DFT results

Sb adatom at a close-packed Nb(110) step by transition-state theory on RPBE with PBEsol's prefactor (remark: the same calculation in r2SCAN+rVV10 missed its lab check on barriers; the slab's magnetism may be an artefact) → Γ_edge per path for hops along the step foot at 25 °C 2100 s⁻¹, Γ_edge per path for hops along the step foot at 100 °C 140000 s⁻¹, Γ_edge per path for hops along the step foot at 250 °C 1.6e+07 s⁻¹, Γ_edge per path for hops along the step foot at 400 °C 2.2e+08 s⁻¹
pristine (101) facet of anatase TiO2, F atom (bonded to 2 Ti of the surface) of reacted NF3 (split into NO (with O from the slab, with no bond to the surface) and 3 × F (on Ti)), surface concentration Γ = 0.86 nm⁻² by r²SCAN ΔSCF on r²SCAN+rVV10 geometries (remark: not checked against measurements; other products may be lower) → F 1s binding energy minus that of F bonded to N in gaseous NF3 -4.27 eV, initial-state component of the F 1s binding energy shift with respect to F bound to N in gaseous NF3 -1.80 eV, core-hole screening part of the F 1s CLS relative to F bonded to N in an isolated NF3 molecule -2.47 eV
(100) surface of β-ZrF4, reaction Zr(OH)2* + 2 F* → Zr vacancy + ZrF2(OH)2(g) at a top Zr atom (originally bonded to 6 F), 1.54 nm^2 surface supercell by ωB97M-V//r²SCAN+rVV10 (remark: not checked against measurements) → energy required for desorption of the etch product 3.97 eV
diamond (C), C-Ge pair (C_i–Ge_C), defect charge +1, near-Cs geometry, strictly C1 by r²SCAN → shortest C–C bond length at the defect 1.296 angstrom, total magnetic moment (spin contribution) 1 μ_B
the gas-phase dissociative electron attachment e⁻ + Hf(OMe)4(py) → Hf(OMe)3(py) + OCH3⁻, py: pyridine by ωB97M-V//ωB97X-D3(BJ) (remark: not checked against measurements) → thermodynamic threshold (T = 0 K) 2.89 eV
hydroxylated α-Al2O3(0001) with a bridging OH density of 15.3 nm⁻², band of the bend of OH bonded to two Al (the 4th highest in wavenumber of 4 such; one mode per cell) at the reacting site after the step O-H* + MoCl5 → O-MoCl4* + HCl, supercell cross-section 1.4 nm² by r²SCAN+rVV10 (remark: not checked against measurements; the product may have lower forms) → infrared intensity I⊥ (per cell, field perpendicular to the surface plane) 37 km/mol
a-In-Zn-O (cation ratio In:Zn = 5:1), In atom (bonded to 6 O; to 7 O without the defect; 2.91 Å from the defect) at interstitial H (charge +1; as a hydroxyl; nearest metals Zn at 2.5 Å, In at 2.6 Å, In at 2.7 Å, In at 2.9 Å and In at 3.1 Å) by HSE06 on r²SCAN geometries (remark: such values missed their lab check, which had only other elements; a learned potential made the glass; the sign means little, as η is near 1) → C_Q(¹¹⁵In) -258 MHz
CuCl2(001), reaction Cu* + PEt3(g) → Cu(PEt3)* at a top Cu atom (originally bonded to 4 Cl), 1.67 nm² cell by r²SCAN+rVV10 (remark: not checked against measurements; a lower magnetic state may exist; a state may be metastable) → ligand uptake energy (negative = exothermic) -1.03 eV
gaseous Sc(CH3O)2Br by ωB97X-D3(BJ) → electric dipole moment 4.06 D
Al substituting for Ga, with F added, near the a-HfO2/a-InGaZnO4 interface, 1.0 Å into the a-InGaZnO4 from interface 1 by r²SCAN (remark: one site in one model; the passivant doesn't stay bonded at the defect; includes a wider rearrangement of the stack; not checked against measurements) → fluorine binding energy (positive when bound, relative to the free atom) for a charge-conserving reaction at q = 0 2.44 eV, binding energy of F relative to a free F atom (positive if bound), Fermi level at the VBM of amorphous InGaZnO4 3.75 eV, dissociation energy for release of a free F atom, EF at midgap of a-InGaZnO4 3.00 eV
Pd interface diffusion at the Cu(111) ∥ TaN(0001) CSL interface (WC-type TaN, N termination), near-coincidence 4:3 cell, rotated through 30°, TaN layer under -0.6% and -0.6% in-plane strain by r²SCAN (remark: this method missed its lab check; an idealized interface) → migration energy of the Pd–vacancy pair on Cu sites along [-101] 1.15 eV, migration energy of the Pd–vacancy pair on Cu sites along [1-21] 1.15 eV
amorphous InGaZnO4 surface with 6.9 OH groups per nm², band of the O-H stretch of weakly hydrogen-bonded OH bonded to two Zn (one mode per cell) at the reacting site after the step O-H* + O-AlCl2* → (O)2AlCl* + HCl (earlier: AlCl3 monomer binds at O-H and loses Cl as HCl), supercell cross-section 1.2 nm² by PBEsol (remark: not checked against measurements; one small patch, and a learned potential made the glass; other bonds also changed, which the equation doesn't show; the product may have lower forms) → infrared intensity I⊥ (per cell, field perpendicular to the surface plane) 99 km/mol
SiMe3(NMe2) adsorbed on fluorinated wurtzite ZnO(0001), with 5.6 bridging F per nm², adsorbed without dissociation, 0.92/nm² by r²SCAN+rVV10 (remark: the slab has an unscreened polarization field; a bond of the surface opens) → deformation energy of the surface 1.06 eV, ΔE_def of the adsorbate 0.40 eV, adsorbate-surface interaction energy relative to the deformed fragments -3.00 eV, ΔEc,nl on adsorption (nonlocal dispersion term) -0.60 eV
aqueous-phase Si–N bond scission in the SiCN cluster model Si(CH2SiH3)(OH)2-NHSiH3 by HO2⁻ without O–O cleavage in the anion, 3 extra explicit H2O, [etchant] = 1 M, associative pathway by PBE0-D3(BJ)/SMD//B3LYP-D4 (remark: this method missed its lab check) → complexation free energy at 25 °C (reactant complex minus separated reactants) -13.2 kJ mol⁻¹, Gibbs energy of activation Δ‡G for TS1 measured from the isolated reactants (formation of the Si-O bond, 25 °C) 34.8 kJ mol⁻¹, Gibbs free energy of the first intermediate (adduct) relative to the separated reactants at 25 °C 24.7 kJ mol⁻¹, TS2 free energy referenced to the free reactants (H-transfer step, T = 25 °C) 47.6 kJ mol⁻¹, Gibbs energy ΔG of the 2nd intermediate (addition complex) relative to the infinitely separated reactants at 25 °C 33.1 kJ mol⁻¹, TS3 free energy vs. free reactants (H transfer with Si-N bond rupture, 25 °C) 36.2 kJ mol⁻¹
a-Ga-Zn-O (cation ratio Ga:Zn = 1:1), O atom (bonded to 2 Ga and 1 Zn; 2.84 Å from the defect) at an O vacancy holding one H (charge +1; as H on metal; the missing O was bonded to 1 Ga and 2 Zn; nearest metals Zn at 2.0 Å, Ga at 2.1 Å, Zn at 2.3 Å, Ga at 2.9 Å and Ga at 3.2 Å) by r²SCAN (remark: such values missed their lab check; a learned potential made the glass) → ¹⁷O QCC (C_Q) 4.24 MHz, quadrupolar asymmetry parameter ηQ 0.87
monoclinic HfO2 in P21/c, W on Hf's site next to interstitial H, net spin 1 μB at charge +2 and 2 μB at charge +1, in a metastable form at charge +1 by HISS (remark: the pair isn't bound at some charges; the host also self-traps holes; such barriers missed their lab check, and real ones can be far lower) → Eb (Marcus), hole capture, q = +1 1.64 eV